Relaxed structures from a DFT study of these cases:
- W on Ga's site with added F near the interface of amorphous HfO2 on amorphous InGaZnO4
- W on Ga's site near the interface of amorphous HfO2 on amorphous InGaZnO4

They can include metastable forms and reference structures, such as a clean host or a free molecule. Learned potentials proposed many of the starting structures, and made any amorphous part.

A periodic cell (Ga19Hf40In20O160WZn20, charge +1), relaxed in r2SCAN:
260
Lattice="11 0 0 0 11 0 0 0 26.3517" pbc="T T T"
O 7.83 1.041 0.054
O 6.017 8.38 0.099
In 1.701 9.297 0.225
O 5.149 0.074 0.439
O 4.364 5.697 0.417
O 3.417 8.256 0.648
Ga 0.836 4.329 0.712
In 9.495 2.158 0.897
O 10.324 5.566 0.854
Zn 5.211 2.013 0.996
O 0.199 7.936 1.105
O 7.586 9.768 1.521
Zn 6.963 7.517 1.603
O 7.157 5.434 1.696
In 4.82 9.562 1.812
O 0.731 10.277 1.831
In 1.857 1.033 1.898
In 9.671 9.571 1.851
O 0.725 2.838 1.978
O 1.819 5.359 1.971
Zn 7.254 0.593 2.07
O 3.631 2.149 2.181
Ga 8.973 5.504 2.233
In 3.628 6.586 2.193
O 8.781 7.46 2.28
O 6.597 2.418 2.363
Ga 0.648 6.77 2.473
O 9.262 0.805 2.595
O 9.195 3.648 2.661
O 5.336 7.745 2.782
O 3.185 10.44 2.825
Zn 2.928 3.767 2.894
Zn 6.18 4.215 2.911
O 1.986 7.82 3.119
O 5.822 10.859 3.381
O 4.488 4.875 3.459
O 10.444 5.924 3.62
Ga 1.601 9.605 3.568
Zn 4.213 0.94 3.702
In 0.091 3.844 3.793
Zn 8.094 2.469 3.86
O 10.327 9.295 3.919
O 1.212 0.61 4.07
O 7.663 6.002 4.521
In 9.113 7.612 4.502
In 10.176 0.384 4.575
O 1.987 3.998 4.587
In 5.775 7.21 4.757
Ga 6.825 10.398 4.824
O 6.735 3.326 5.043
O 3.659 6.805 4.954
O 7.288 8.674 4.957
O 8.137 0.744 5.152
O 10.216 2.61 5.195
O 3.732 1.741 5.382
O 2.029 9.406 5.438
In 3.667 4.795 5.542
Ga 7.264 4.856 5.909
In 1.996 0.649 6.059
Zn 5.417 2.184 6.07
Ga 2.985 7.992 6.132
O 5.967 0.119 6.309
O 5.666 5.685 6.361
O 9.955 7.507 6.438
O 10.971 10.78 6.489
O 4.749 8.494 6.68
Zn 0.378 8.825 6.713
Ga 10.664 3.031 6.935
Ga 7.761 1.008 7.032
O 0.133 4.751 7.332
O 8.338 4.953 7.418
O 1.838 7.421 7.44
Ga 4.85 10.17 7.408
Ga 9.835 6.072 7.528
O 1.016 1.917 7.638
O 3.332 4.424 7.57
O 6.489 2.259 7.694
Zn 5.666 7.087 7.745
O 3.114 10.755 7.663
O 9.194 2.197 7.764
O 8.48 10.547 7.869
Zn 1.791 5.567 8.044
In 10.349 0.395 8.446
O 7.189 7.536 8.823
O 0.571 9.503 8.83
In 7.821 3.488 8.944
O 5.618 10.454 9.047
Zn 2.122 2.242 9.132
Ga 4.287 4.517 9.224
O 4.561 6.442 9.208
Ga 2.337 9.996 9.17
O 10.361 6.569 9.284
Zn 5.538 1.426 9.392
In 7.702 9.419 9.476
O 3.995 2.644 9.584
O 3.576 8.851 9.9
O 6.135 4.544 9.969
Ga 10.975 8.198 10
O 2.456 5.342 10.077
O 2.208 0.399 10.313
O 10.03 0.93 10.431
O 7.069 2.096 10.35
Ga 3.243 7.061 10.445
O 9.158 3.944 10.535
In 6.39 6.605 10.555
Ga 9.715 5.666 10.787
O 9.476 8.828 10.771
Ga 4.909 9.849 10.767
O 1.439 2.685 10.949
O 1.454 7.816 11.11
In 8.093 0.467 11.27
Zn 0.631 0.731 11.445
O 6.179 8.672 11.399
O 5.07 0.497 11.496
In 3.455 1.764 11.611
Ga 1.772 4.352 11.606
O 8.254 6.389 11.644
Zn 6.671 3.315 11.768
O 0.12 5.247 11.91
O 4.524 6.707 11.889
O 3.586 3.877 12.123
In 9.791 3.117 12.385
O 3.15 9.21 12.619
In 8.794 8.399 12.698
O 0.503 9.972 12.705
O 7.95 2.077 12.87
Ga 4.406 5.238 12.955
W 1.534 8.473 12.977
O 10.934 1.581 13.173
O 6.184 4.548 13.153
Zn 5.62 8.121 13.221
O 8.405 10.478 13.173
O 10.741 7.568 13.367
O 2.884 0.982 13.481
O 2.181 6.713 13.512
O 1.371 3.937 13.571
Zn 7.831 5.752 13.636
O 9.483 4.571 13.92
O 7.345 7.593 13.889
Zn 10.279 10.852 13.937
Hf 0.379 5.684 14.097
Zn 3.52 10.307 14.299
Hf 1.554 2.13 14.447
Hf 7.606 0.953 14.664
O 4.332 5.57 14.794
O 4.617 8.513 14.817
O 1.815 8.801 14.909
O 5.796 2.257 15.056
Hf 5.752 4.23 15.349
O 9.165 10.973 15.538
O 0.821 0.341 15.598
Hf 3.176 7.159 15.625
O 8.585 2.412 15.729
O 7.401 5.235 15.652
O 6.31 10.805 15.658
O 2.984 2.682 15.832
O 10.252 6.042 15.793
O 0.235 2.881 15.858
O 1.712 5.667 15.876
Hf 9.239 4.308 16.118
O 3.778 10.653 16.187
Hf 4.595 1.402 16.523
Hf 5.619 9.176 16.639
Hf 10.177 1.289 16.684
Hf 1.014 9.691 16.827
O 7.205 8.016 17.063
O 4.494 7.476 17.248
O 10.523 8.231 17.154
O 5.439 4.206 17.276
O 2.067 7.879 17.254
Hf 1.797 3.444 17.416
Hf 0.478 6.423 17.435
O 10.835 4.348 17.613
O 8.323 4.671 17.913
O 10.44 10.628 17.889
Hf 6.835 6.037 18.028
O 5.821 1.439 18.058
Hf 8.843 8.764 18.201
O 3.447 2.361 18.27
O 2.183 10.304 18.278
O 0.984 1.968 18.442
O 9.285 2.002 18.351
O 2.052 5.208 18.554
O 5.107 9.774 18.559
O 7.876 10.46 18.612
Hf 3.363 8.56 18.98
Hf 5.205 3.251 19.161
O 8.067 7.14 19.204
Hf 9.811 3.798 19.316
O 10.523 6.117 19.32
O 5.747 5.378 19.539
Hf 2.496 0.886 19.637
Hf 9.549 0.438 19.691
Hf 6.225 0.205 19.784
O 1.53 7.841 19.756
O 9.848 8.986 19.986
O 6.799 2.545 20.178
O 4.501 1.278 20.349
Hf 1.329 5.809 20.377
O 8.556 4.766 20.488
O 4.175 7.59 20.534
O 0.439 0.217 20.583
O 2.936 9.977 20.566
O 0.401 4.032 20.687
O 9.622 2.238 20.809
O 4.141 3.86 20.767
Hf 9.198 6.648 20.933
O 8.005 0.204 20.986
Hf 0.656 9.172 21.089
O 2.217 2.025 21.33
O 5.921 9.882 21.443
Hf 4.614 5.759 21.542
Hf 7.526 3.534 21.769
O 0.075 7.008 21.775
Hf 0.335 2.242 21.887
O 7.876 7.813 21.867
O 2.5 5.96 21.978
O 6.453 5.213 22.2
Hf 4.098 9.235 22.227
Hf 4.081 2.35 22.302
Hf 7.836 9.764 22.422
O 2.009 8.704 22.579
O 10.03 9.557 22.56
O 3.972 0.223 22.812
O 8.873 5.55 22.831
O 6.106 2.438 22.872
O 5.015 7.376 23.024
O 4.09 4.297 23.184
O 8.656 2.865 23.323
O 0.566 0.804 23.436
O 0.36 3.397 23.519
Hf 7.188 6.693 23.536
Hf 1.475 6.972 23.461
O 8.465 0.064 24.03
O 7.172 8.729 24.111
O 3.217 2.118 24.267
Hf 9.629 4.41 24.39
Hf 10.352 10.41 24.394
O 6.075 0.296 24.537
O 3.914 9.257 24.476
Hf 7.228 2.007 24.613
O 0.038 6.015 24.585
O 2.903 6.341 24.7
Hf 4.078 0.235 24.847
O 5.835 5.819 24.844
O 0.566 8.614 24.875
Hf 1.161 2.049 24.995
Hf 3.951 4.343 25.152
O 8.445 6.324 25.222
Hf 4.541 7.419 25.299
O 5.517 3.045 25.71
O 8.179 3.608 25.666
Hf 7.218 10.013 25.783
O 10.752 0.785 25.91
O 10.702 3.314 25.92
Hf 10.105 7.258 25.873
O 9.254 9.228 25.903
O 2.213 3.683 25.988
O 2.342 0.38 26.089
Zn 6.785 4.854 26.253

A periodic cell (Ga19Hf40In20O160WZn20, charge +2, net moment 1 μB), relaxed in r2SCAN:
260
Lattice="11 0 0 0 11 0 0 0 26.3517" pbc="T T T"
O 7.943 1.07 0.054
O 6.088 8.409 0.117
In 1.742 9.297 0.289
O 5.203 0.119 0.512
O 4.425 5.731 0.45
Ga 0.832 4.354 0.722
O 3.473 8.265 0.699
O 10.322 5.576 0.838
Zn 5.248 2.074 1.048
In 9.59 2.141 0.958
O 0.214 7.941 1.132
O 7.635 9.807 1.524
Zn 6.982 7.502 1.617
O 7.186 5.436 1.67
In 1.876 1.05 1.932
In 4.862 9.587 1.864
In 9.694 9.562 1.888
O 0.741 10.291 1.86
O 0.716 2.844 1.974
O 1.83 5.384 1.974
Zn 7.281 0.62 2.075
O 3.646 2.172 2.202
Ga 8.994 5.52 2.23
In 3.653 6.606 2.249
O 8.791 7.474 2.299
O 6.639 2.435 2.387
Ga 0.671 6.792 2.511
O 9.275 0.825 2.65
O 9.215 3.668 2.658
O 5.378 7.763 2.798
O 3.2 10.46 2.838
Zn 2.938 3.789 2.9
Zn 6.216 4.239 2.927
O 2.006 7.848 3.143
O 4.505 4.891 3.446
O 5.846 10.878 3.406
O 10.453 5.944 3.632
Ga 1.606 9.636 3.588
Zn 4.231 0.958 3.719
In 0.095 3.86 3.797
Zn 8.132 2.483 3.889
O 10.35 9.294 3.942
O 1.21 0.651 4.081
O 7.655 6.021 4.529
In 9.124 7.62 4.531
In 10.176 0.397 4.59
O 1.984 4.04 4.583
In 5.804 7.234 4.779
O 3.692 6.84 4.941
Ga 6.825 10.416 4.864
O 6.746 3.333 5.031
O 7.307 8.695 5.01
O 8.143 0.739 5.216
O 10.193 2.659 5.204
O 3.722 1.77 5.38
O 2.061 9.469 5.436
In 3.671 4.816 5.529
Ga 7.261 4.858 5.905
In 2.003 0.675 6.069
Zn 5.395 2.229 6.066
Ga 2.993 8.036 6.1
O 5.945 0.131 6.344
O 5.634 5.643 6.35
O 9.914 7.548 6.491
O 10.95 10.761 6.468
O 4.734 8.522 6.723
Zn 0.391 8.82 6.739
Ga 10.644 3.104 6.938
Ga 7.69 1.05 7.064
O 8.332 4.956 7.408
O 1.828 7.465 7.386
O 0.071 4.807 7.47
Ga 4.811 10.206 7.464
O 0.997 1.956 7.601
O 3.295 4.466 7.56
Ga 9.766 6.14 7.613
O 9.178 2.22 7.738
O 6.425 2.317 7.7
Zn 5.512 7.021 7.73
O 3.078 10.778 7.715
Zn 1.767 5.637 8.045
O 8.39 10.659 8.051
In 10.363 0.426 8.362
O 7.135 7.336 8.72
O 0.526 9.56 8.828
In 7.83 3.49 8.893
Zn 2.063 2.253 9.143
Ga 4.334 4.481 9.126
O 5.615 10.454 9.095
In 7.445 9.277 9.229
Ga 2.303 10.011 9.236
O 4.487 6.395 9.268
O 10.165 6.733 9.393
Zn 5.469 1.418 9.49
O 3.938 2.707 9.616
O 6.128 4.486 9.952
O 3.561 8.873 9.957
O 2.222 5.563 10.058
Ga 10.746 8.424 10.056
O 7.164 1.976 10.236
O 2.198 0.466 10.326
O 10.131 0.964 10.319
In 6.29 6.57 10.531
Ga 3.147 7.128 10.502
O 9.135 9.145 10.636
O 8.918 4.021 10.686
Ga 9.577 5.73 10.844
O 1.337 2.795 10.913
O 1.272 8.072 11.118
O 6.326 8.785 11.12
Ga 4.759 9.897 11.085
In 8.36 0.671 11.253
O 5.025 0.692 11.434
Zn 0.655 0.755 11.493
Ga 1.652 4.494 11.471
Zn 6.834 3.382 11.636
In 3.361 1.907 11.671
O 8.128 6.507 11.692
O 4.509 6.694 11.918
O 10.979 5.233 11.96
O 3.337 3.997 12.204
In 8.086 8.543 12.43
In 9.81 3.275 12.539
O 0.239 9.971 12.546
O 3.864 9.375 12.684
O 7.913 2.149 12.836
Ga 4.45 5.17 12.968
O 8.069 10.554 12.982
O 10.69 1.5 13.071
O 6.206 4.483 13.131
W 1.038 8.368 13.071
O 1.928 6.709 13.19
O 2.481 1.06 13.364
Zn 5.114 8.089 13.373
O 10.472 7.591 13.487
O 0.978 3.814 13.773
Zn 7.659 5.892 13.787
O 6.918 7.67 13.891
Zn 9.999 10.824 13.866
O 9.285 4.737 13.965
Hf 0.369 5.649 14.171
Zn 3.301 10.416 14.165
Hf 7.145 0.999 14.464
Hf 1.202 1.989 14.586
O 5.296 2.015 14.705
O 1.672 8.984 14.661
O 4.436 5.318 14.814
Hf 5.92 3.876 15.302
O 4.48 8.268 15.254
O 8.651 10.994 15.376
O 0.427 0.216 15.52
O 10.392 2.548 15.623
O 7.685 2.651 15.572
O 1.796 5.87 15.727
O 5.924 10.762 15.665
O 7.29 5.289 15.862
O 10.266 5.946 15.877
O 2.505 2.524 16.017
O 3.169 10.807 16.047
Hf 9.206 4.17 16.057
Hf 3.687 6.702 16.121
Hf 4.469 1.296 16.526
Hf 5.878 8.979 16.65
Hf 9.769 0.953 16.66
Hf 1.358 9.788 16.781
O 7.623 8.135 16.925
O 4.977 3.472 16.967
O 10.854 8.248 17.115
O 2.485 7.951 17.279
O 0.154 4.176 17.431
Hf 0.624 6.365 17.361
O 5.203 6.975 17.393
Hf 2.021 3.374 17.766
O 8.657 4.638 17.892
Hf 7.15 6.058 17.894
O 10.637 10.61 17.89
O 5.834 1.2 18.034
Hf 9.154 8.794 18.177
O 9.372 1.992 18.314
O 3.484 2.056 18.4
O 2.289 5.31 18.436
O 2.314 10.324 18.425
O 5.228 9.537 18.482
O 8.124 10.518 18.501
O 1.039 2.144 18.962
O 6.129 4.891 19.032
Hf 5.35 3.046 19.098
Hf 3.447 8.531 19.115
Hf 10.136 3.748 19.235
O 10.752 6.044 19.249
O 8.31 7.164 19.154
Hf 9.761 0.447 19.733
O 1.527 7.967 19.747
Hf 6.399 0.165 19.787
Hf 2.623 0.801 19.83
O 9.964 9.099 20.022
O 6.951 2.34 20.149
O 3.85 6.894 20.237
O 8.783 4.668 20.425
Hf 1.62 5.975 20.353
O 4.666 1.182 20.452
O 0.625 0.164 20.694
O 0.638 4.152 20.714
O 3.241 9.862 20.662
O 9.814 2.244 20.782
O 4.376 3.803 20.755
Hf 9.353 6.542 20.894
O 8.172 0.129 20.958
Hf 0.68 9.155 21.204
O 6.039 9.818 21.439
O 2.396 2.014 21.489
Hf 7.664 3.498 21.672
O 0.184 7.026 21.75
Hf 4.565 5.633 21.756
O 8.046 7.764 21.837
Hf 0.501 2.38 21.893
O 6.542 5.205 22.078
O 2.472 5.813 22.157
Hf 4.246 2.32 22.363
Hf 4.23 9.326 22.423
Hf 7.965 9.701 22.405
O 2.15 8.68 22.623
O 10.126 9.51 22.631
O 8.95 5.514 22.782
O 4.118 0.258 22.927
O 6.263 2.45 22.872
O 5.05 7.391 22.913
O 8.812 2.846 23.234
O 4.175 4.245 23.253
O 0.616 0.857 23.465
Hf 7.266 6.675 23.477
Hf 1.536 6.966 23.524
O 0.486 3.458 23.555
O 8.54 0.074 24.012
O 7.205 8.726 24.072
O 3.31 2.127 24.359
Hf 9.698 4.418 24.359
Hf 10.433 10.446 24.436
O 6.154 0.336 24.609
Hf 7.404 1.977 24.56
O 0.088 6.031 24.611
O 4.025 9.293 24.574
O 2.979 6.364 24.742
O 5.881 5.867 24.814
O 0.631 8.642 24.919
Hf 4.16 0.292 24.991
Hf 1.225 2.062 25.023
Hf 3.983 4.351 25.241
O 8.502 6.358 25.152
Hf 4.612 7.428 25.38
O 8.19 3.652 25.533
O 5.547 3.112 25.786
Hf 7.294 10.022 25.79
O 10.719 3.31 25.919
Hf 10.137 7.276 25.877
O 9.297 9.245 25.896
O 10.835 0.786 25.954
O 2.24 3.712 26.036
O 2.394 0.38 26.151
Zn 6.806 4.831 26.232

A periodic cell (Ga19Hf40In20O160WZn20, charge -2, net moment 1 μB), relaxed in r2SCAN:
260
Lattice="11 0 0 0 11 0 0 0 26.3517" pbc="T T T"
O 7.851 1.065 0.034
O 6.024 8.369 0.073
In 1.71 9.279 0.23
O 5.145 0.061 0.421
O 4.364 5.682 0.373
O 3.432 8.241 0.628
Ga 0.79 4.308 0.711
O 10.254 5.506 0.772
Zn 5.203 2.006 1.025
In 9.525 2.12 0.953
O 0.26 7.859 1.084
O 7.555 9.793 1.501
Zn 6.952 7.508 1.602
O 7.147 5.435 1.701
In 4.824 9.561 1.819
O 0.711 10.241 1.804
In 1.832 1.01 1.921
O 0.648 2.784 1.931
O 1.798 5.332 1.947
In 9.649 9.562 1.858
Zn 7.258 0.598 2.121
O 3.606 2.131 2.179
Ga 8.967 5.493 2.21
In 3.648 6.555 2.18
O 8.798 7.471 2.184
O 6.605 2.409 2.351
Ga 0.688 6.761 2.508
O 9.267 0.743 2.602
O 9.186 3.63 2.655
O 5.335 7.749 2.776
O 3.165 10.418 2.803
Zn 2.963 3.759 2.934
Zn 6.221 4.199 2.984
O 2.029 7.808 3.124
O 4.501 4.909 3.374
O 5.804 10.846 3.391
O 10.426 5.925 3.58
Ga 1.592 9.583 3.589
Zn 4.188 0.913 3.722
In 0.088 3.821 3.799
Zn 8.134 2.479 3.934
O 10.337 9.252 3.906
O 1.182 0.557 4.061
O 7.673 5.994 4.479
In 9.107 7.597 4.501
In 10.152 0.337 4.608
O 1.978 3.982 4.581
In 5.75 7.202 4.768
O 7.284 8.67 4.929
Ga 6.787 10.392 4.858
O 6.743 3.354 5.028
O 3.647 6.731 5.014
O 8.116 0.729 5.162
O 10.186 2.579 5.192
O 3.696 1.651 5.403
O 2.01 9.358 5.452
In 3.731 4.688 5.586
Ga 7.292 4.877 5.91
In 1.966 0.615 6.081
Zn 5.337 2.283 6.112
Ga 2.982 7.952 6.165
O 5.955 0.118 6.345
O 5.727 5.732 6.395
O 9.962 7.494 6.433
O 10.947 10.755 6.511
O 4.74 8.505 6.688
Zn 0.378 8.809 6.75
Ga 10.646 3.013 6.941
Ga 7.711 0.999 7.051
O 0.135 4.736 7.319
O 8.346 4.961 7.436
Ga 9.849 6.065 7.533
O 1.829 7.421 7.492
Ga 4.838 10.171 7.46
O 3.302 4.38 7.649
O 0.985 1.895 7.674
O 6.461 2.267 7.714
O 3.09 10.739 7.676
O 9.17 2.191 7.771
Zn 5.692 7.124 7.766
O 8.449 10.551 7.9
Zn 1.792 5.55 8.045
In 10.313 0.397 8.481
In 7.798 3.496 8.945
O 7.191 7.576 8.874
O 0.556 9.524 8.862
Zn 2.159 2.272 9.112
O 5.563 10.427 9.114
O 4.575 6.433 9.208
Ga 2.334 9.99 9.183
Ga 4.299 4.508 9.261
O 10.374 6.567 9.286
Zn 5.553 1.365 9.457
O 4.022 2.627 9.623
In 7.612 9.475 9.55
O 3.585 8.833 9.863
O 6.138 4.555 10.03
Ga 10.993 8.189 10.022
O 2.472 5.33 10.109
O 2.253 0.394 10.338
O 7.086 2.112 10.368
Ga 3.242 7.059 10.419
O 10.043 0.998 10.48
O 9.173 3.955 10.517
In 6.379 6.632 10.58
Ga 9.716 5.678 10.783
O 9.512 8.815 10.811
O 1.456 2.693 10.956
Ga 4.729 9.813 11.002
O 1.502 7.805 11.076
In 8.1 0.457 11.284
Zn 0.668 0.745 11.434
O 5.096 0.522 11.525
O 6.144 8.684 11.451
In 3.478 1.78 11.619
Ga 1.785 4.361 11.617
O 8.254 6.378 11.657
Zn 6.664 3.316 11.773
O 0.118 5.261 11.919
O 4.521 6.693 11.894
O 3.609 3.876 12.15
In 9.798 3.1 12.341
O 3.396 9.309 12.591
In 8.857 8.393 12.728
O 0.664 10.036 12.709
O 7.971 2.072 12.892
W 1.653 8.494 12.941
Ga 4.409 5.247 12.976
O 10.977 1.623 13.199
O 6.191 4.53 13.185
O 8.516 10.483 13.199
Zn 5.666 8.134 13.266
O 10.772 7.599 13.417
O 2.932 1.065 13.523
O 1.415 4.006 13.574
Zn 7.85 5.743 13.617
O 2.221 6.762 13.58
O 9.499 4.562 13.924
O 7.402 7.585 13.911
Zn 10.39 10.84 13.903
Hf 0.369 5.741 14.086
Zn 3.507 10.33 14.29
Hf 1.581 2.199 14.428
Hf 7.724 0.905 14.671
O 4.336 5.543 14.825
O 4.71 8.406 14.901
O 1.965 8.891 14.976
O 5.845 2.206 15.125
Hf 5.771 4.204 15.337
O 9.344 10.993 15.531
O 6.566 10.609 15.572
O 0.949 0.413 15.665
O 7.406 5.218 15.657
Hf 3.189 7.173 15.65
O 8.651 2.396 15.768
O 3.011 2.775 15.845
O 10.25 6.052 15.803
O 0.276 2.942 15.859
O 1.712 5.661 15.913
Hf 9.254 4.307 16.103
O 3.996 10.704 16.136
Hf 4.56 1.506 16.566
Hf 5.656 9.189 16.61
Hf 10.28 1.324 16.717
Hf 1.033 9.695 16.8
O 7.219 7.976 17.074
O 10.519 8.244 17.14
O 5.451 4.186 17.278
O 4.487 7.487 17.325
O 2.055 7.872 17.28
Hf 1.805 3.499 17.407
Hf 0.47 6.438 17.432
O 10.832 4.355 17.637
O 8.329 4.673 17.91
O 10.475 10.636 17.911
Hf 6.838 6.039 18.018
O 5.825 1.444 18.071
Hf 8.845 8.756 18.195
O 2.263 10.321 18.213
O 3.444 2.4 18.292
O 0.992 1.967 18.388
O 9.293 1.992 18.369
O 2.055 5.232 18.574
O 5.129 9.773 18.582
O 7.881 10.452 18.601
Hf 3.383 8.557 18.957
Hf 5.225 3.273 19.183
O 8.06 7.142 19.216
Hf 9.791 3.79 19.314
O 10.517 6.149 19.32
O 5.733 5.395 19.533
Hf 2.49 0.888 19.628
Hf 9.548 0.43 19.688
Hf 6.21 0.181 19.771
O 1.536 7.861 19.766
O 9.848 8.994 19.981
O 6.817 2.596 20.195
O 4.508 1.286 20.349
Hf 1.315 5.829 20.379
O 8.543 4.774 20.471
O 4.17 7.609 20.545
O 0.454 0.224 20.556
O 2.92 9.998 20.56
O 0.39 4.043 20.672
O 9.623 2.235 20.823
O 4.135 3.873 20.768
Hf 9.192 6.646 20.929
O 7.992 0.2 20.973
Hf 0.66 9.187 21.084
O 2.216 2.039 21.315
O 5.915 9.881 21.449
Hf 4.599 5.776 21.54
Hf 7.543 3.567 21.802
O 0.063 7.014 21.779
Hf 0.336 2.263 21.894
O 7.889 7.819 21.873
O 2.487 5.975 21.976
O 6.438 5.236 22.189
Hf 4.088 9.244 22.224
Hf 4.082 2.359 22.299
Hf 7.837 9.773 22.423
O 10.033 9.569 22.543
O 2.001 8.717 22.578
O 3.969 0.236 22.806
O 8.847 5.505 22.808
O 6.103 2.469 22.872
O 4.998 7.386 23.018
O 4.074 4.307 23.176
O 8.667 2.853 23.345
O 0.555 0.806 23.42
O 0.367 3.41 23.512
Hf 7.184 6.702 23.537
Hf 1.456 6.985 23.468
O 8.464 0.045 24.026
O 7.151 8.742 24.098
O 3.207 2.128 24.255
Hf 9.597 4.431 24.429
Hf 10.348 10.401 24.398
O 6.072 0.321 24.531
O 3.918 9.268 24.46
Hf 7.218 2.04 24.634
O 0.021 6.024 24.575
O 2.888 6.348 24.687
Hf 4.073 0.245 24.849
O 5.832 5.828 24.821
O 0.559 8.61 24.868
Hf 1.143 2.035 24.992
Hf 3.909 4.338 25.143
O 8.447 6.358 25.171
Hf 4.543 7.421 25.286
O 8.095 3.681 25.628
O 5.473 3.039 25.714
Hf 7.206 10.031 25.781
O 10.758 0.752 25.898
O 10.653 3.269 25.89
Hf 10.097 7.261 25.89
O 9.249 9.226 25.902
O 2.165 3.689 25.962
O 2.338 0.376 26.068
Zn 6.672 4.846 26.298
